{"compound": "Co3RhTe4Br4", "space_group": "R3m", "method": "rVV10", "C44 [GPa]": 7.43, "highest zone-center phonon frequency of the computed cell [1/cm]": 248.2, "ΔH_mix relative to CoTeBr (R3m) and RhTeBr (R3m) [meV per atom]": 5.403, "ν (Hill average)": 0.300}
{"compound": "scheelite-type F₄LiSc", "method": "DFT (LDA)", "calculated smallest valence-to-conduction band gap at the same k-point [eV]": 6.275}